The (001) surface plane of Sr2YTaO6 [P21/c, #14] was studied in band alignment in G0W0 (on r2SCAN's bands) (remark: from the mean of two faces 1.4 eV apart; about 1.6 eV more on a face of like energy), where its G₀W₀ ionization energy (IE) of the lowest-energy facet equals 6.48 eV and its G0W0 electron affinity equals 0.31 eV.
Within band alignment in G0W0 (on r2SCAN's bands), the (110) surface plane of RbClF [I4/mmm, #139] is found to have a G₀W₀ ionization energy (IE) of the lowest-energy facet of 8.41 eV and a one-shot GW electron affinity at the most stable facet of 1.94 eV.
The (21-34) surface plane of La3YO6 [R-3, #148] was studied in band alignment in G0W0 (on r2SCAN's bands), where its G₀W₀ ionization energy (IE) of the lowest-energy facet equals 5.89 eV and its G0W0 electron affinity equals -0.27 eV.
The (010) surface plane of CaAlO(BO3) [Ccc2, #37] was studied in band alignment in G0W0 (on r2SCAN's bands), where its G₀W₀ ionization energy (IE) of the lowest-energy facet equals 8.59 eV and its one-shot GW electron affinity at the most stable facet equals 0.55 eV.
The (010) surface of GaAl4Sb5 [Imm2] was studied in band alignment in G0W0 (on r2SCAN's bands), where its G₀W₀ ionization energy (IE) of the lowest-energy facet equals 5.61 eV and its one-shot GW electron affinity at the most stable facet equals 3.83 eV.
Within band alignment in G0W0 (on r2SCAN's bands), the (001) surface plane of TbSeBr [Pmmn, #59] (remark: 4f levels left out) is found to have a G₀W₀ ionization energy (IE) of the lowest-energy facet of 7.76 eV and a G0W0 electron affinity of 3.72 eV.
The (0001) surface plane of SrGa2O4 [P6322, #182] was studied in band alignment in G0W0 (on r2SCAN's bands) (remark: from the mean of two faces 0.3 eV apart; a learned potential puts a cut that couldn't be used 0.24 J/m² lower; the crystal distorts in a learned potential), where its G₀W₀ ionization energy (IE) of the lowest-energy facet equals 7.92 eV and its G0W0 electron affinity equals 2.65 eV.